DFT results

Within r2SCAN on HSE06 geometries, B on Si's site next to interstitial Mn in diamond cubic Si (Fd-3m) (charge +1, spin 5/2, about C3v symmetry, nucleus: Mn with 1 B at 2.21 Å and 9 Si at 2.48 to 2.82 Å, part of the defect and with the most spin) (remark: transition-metal guests' couplings missed their lab check; the orbital term is left out, and may be large) is found to have an isotropic ⁵⁵Mn HFC a$_{iso}$ of -48.7 MHz and a ⁵⁵Mn dipolar HFC constant (A∥ − A$_{iso}$)/2 of -0.81 MHz.
Within DFT-HSE06, Mn on Zn's site in wurtzite ZnO (P63mc) (charge +1, spin 2, about Cs symmetry, nucleus: Mn with 4 O at 1.88 to 1.94 Å, part of the defect and with the most spin) (remark: transition-metal guests' couplings missed their lab check; the orbital term is left out, and may be large) is found to have an isotropic ⁵⁵Mn HFC a$_{iso}$ of -124 MHz and a ⁵⁵Mn dipolar HFC constant (A∥ − A$_{iso}$)/2 of 25.3 MHz.